crystal  space group  case  functional  remark  result
AgSe2Y  C2/m, #12  -  PBEsol  -  hole mass (harmonic mean over directions) 0.323 m_e; shear modulus (Hill average) 19.89 GPa; Young's modulus (Hill average) 52.33 GPa; Poisson's ratio (Hill average) 0.316; longitudinal speed of sound in a polycrystal 3.527 km/s
HfNi4S4  I-42m  -  AM05  -  density of states within about 0.2 eV of the Fermi level 0.822 states/eV per atom
STe5Zn6  I222, #23  -  PBEsol  -  mean electron mass 0.07 electron masses
Mo2O8Zr  C2/m, #12  +1.6% uniaxial strain along [001], other dimensions held  r2SCAN  -  mean electron mass 1.01 electron masses
O4VW  Pmc21, #26  -  r2SCAN+rVV10  -  volume 11.3 Å³ per atom
MnPd2Sb  Fm-3m  on the lattice of MnNi2Sb  PBEsol  -  density of states within about 0.2 eV of the Fermi level 0.430 states/eV per atom; mean Fermi velocity 5.844 10⁵ m/s; spin polarisation near the Fermi level -17.61 %; largest spin moment on one atom 3.479 μB
Ti2Pt6B  Fm-3m  on the lattice of Ti2Co6B  PBEsol+DMFT  -  largest lasting moment of a d shell in the paramagnet 0.374 μB; largest instantaneous moment of a d shell 1.659 μB; mass enhancement of the quasiparticles 1.235
O7P4Se  P-1, #2  -  MACE-MPA-0+D3(BJ) (machine-learned potential)  -  volume 16.0 Å³ per atom
Ti2CoSi2  P4/mbm  -  TM  -  energy of formation -0.86 eV per atom
CuFeP2Sr2  P-6m2, #187  -  PBEsol  not the ground state  bulk modulus 71 GPa
TiV3C3  R3m  +3% biaxial strain in the (0001) plane  r2SCAN  -  volume 10.6 Å³ per atom
MnNi2Pt  P4/mmm, #123  -  r2SCAN  doubtful  mean Fermi velocity 4.472 10⁵ m/s